Simulation summary

compound	space group	case	method	remark	result
Ni8Al2Si	I4/mmm	(116) surface, slab: large	RPBE	-	RPBE adsorption energy of C 1.72 eV; RPBE adsorption energy of O -0.12 eV; RPBE adsorption energy of C relative to that of O 1.84 eV
V13WS26	P-3	(0001)-oriented surface	RPBE	-	RPBE adsorption energy of C 3.64 eV
Ni3PtSi4	P21/m	(012)-oriented surface	RPBE	-	RPBE adsorption energy of C 2.72 eV
Mg2Ir2Zn	Immm	(100)-oriented surface	RPBE	-	RPBE adsorption energy of C 2.18 eV
PrPdGa2	Cmcm	(010)-oriented surface, slab: large	RPBE	-	RPBE adsorption energy of C 2.79 eV; RPBE-calculated adsorption energy E_ads for CO -0.75 eV; C adsorption energy minus CO adsorption energy (RPBE) 3.54 eV
MnCoAs	Pnma	(210) surface, slab: large	RPBE	-	RPBE adsorption energy of C 2.09 eV; RPBE adsorption energy of O -0.17 eV; RPBE adsorption energy of C relative to that of O 2.25 eV
Ta3Pt3WSe6S8	P312	(0001) surface	RPBE	-	RPBE adsorption energy of C 4.62 eV; RPBE-calculated adsorption energy E_ads for CH3 0.85 eV; C adsorption energy minus CH3 adsorption energy (RPBE) 3.77 eV
TmRhGe	Pnma	(101)-oriented surface	RPBE	-	RPBE adsorption energy of C 2.69 eV
Rh2GaAs	P21	(10-1) surface	RPBE	-	RPBE adsorption energy of C 2.69 eV
YRh2As	Pnma	-	RPBE	-	RPBE adsorption energy of C 2.22 eV
Eu3PtCl3	I4132	(100)-oriented surface	RPBE	relaxed again to a volume 14% larger than its try's	RPBE adsorption energy of C 2.81 eV
FeSi-type ruthenium monosilicide	P213	-	RPBE	+2.19 eV and +1.76 eV on other faces	RPBE adsorption energy of C 2.61 eV
inverse Heusler Fe2CoSi	F-43m	(110) surface	RPBE	-	RPBE adsorption energy of C 1.53 eV; RPBE adsorption energy of O -0.37 eV; RPBE adsorption energy of C relative to that of O 1.90 eV
Mn5GaSi	P4/nmm	(001) surface, slab: large	RPBE	-	RPBE adsorption energy of C 2.31 eV; RPBE adsorption energy of O -0.25 eV; RPBE adsorption energy of C relative to that of O 2.56 eV
SrRhAsF	P4/nmm	(101) surface	RPBE	-	RPBE adsorption energy of C 3.27 eV; RPBE-calculated adsorption energy E_ads for CH3 0.73 eV; C adsorption energy minus CH3 adsorption energy (RPBE) 2.54 eV
NiGeSe	Pca21	(010)-oriented surface, slab: large	RPBE	-	RPBE adsorption energy of C 3.03 eV; RPBE-calculated adsorption energy E_ads for CH3 1.09 eV; C adsorption energy minus CH3 adsorption energy (RPBE) 1.94 eV
Pd4GaAl3	R3	(10-11)-oriented surface, slab: large	RPBE	-	RPBE adsorption energy of C 3.83 eV; RPBE-calculated adsorption energy E_ads for CH3 0.74 eV; C adsorption energy minus CH3 adsorption energy (RPBE) 3.09 eV
MgAl2SiN4	Pmn21	-	RPBE	-	RPBE adsorption energy of C 4.31 eV
Tb2Pd2Pb	P4/mbm	(201)-oriented surface	RPBE	-	RPBE adsorption energy of C 3.21 eV; RPBE-calculated adsorption energy E_ads for CH3 0.69 eV; C adsorption energy minus CH3 adsorption energy (RPBE) 2.52 eV
RhCu3H	P3m1	(0001) surface	RPBE	relaxed again to a volume 12% larger than its try's	RPBE adsorption energy of C 2.69 eV
Mn7Ge2Si	I4/mmm	(001)-oriented surface, slab: large	RPBE	-	RPBE adsorption energy of C 2.95 eV; RPBE adsorption energy of O 0.74 eV; RPBE adsorption energy of C relative to that of O 2.20 eV
orthorhombic distrontium germanide	Pnma	(001)-oriented surface	RPBE	-	RPBE adsorption energy of C 3.19 eV
FeCoNi2	P4/mmm	(111)-oriented surface, slab: large	RPBE	-	RPBE adsorption energy of C 2.11 eV; RPBE adsorption energy of O -0.09 eV; RPBE adsorption energy of C relative to that of O 2.20 eV
Ni4B3	C2221	-	RPBE	+1.89 eV on another face	RPBE adsorption energy of C 1.57 eV